diamond cubic Si (Fd-3m), Ge on Si's site next to interstitial C, net spin 0 μB at charge 0 and 1 μB at charge -1
functional: DD-r²SCAN
remark: such values missed their lab check
E$_{em}$^vert (e⁻ capture, initial q = 0): 0.13 eV
Franck-Condon photoionization energy for electron release from charge -1: 0.38 eV
vertical PL energy, valence band hole captured by the defect at q = -1: 0.77 eV
Franck-Condon photoionization energy for hole release from charge 0: 1.02 eV

wurtzite ZnO (P63mc), vanadium (V, which isn't a vacancy) on Zn's site, net spin 0 μB at charge +3 and 1 μB at charge +2
functional: DFT-HSE06
remark: such energies were too low in their lab check
E$_{em}$^vert (e⁻ capture, initial q = +3): 0.70 eV
Franck-Condon photoionization energy for hole release from charge +3: 1.84 eV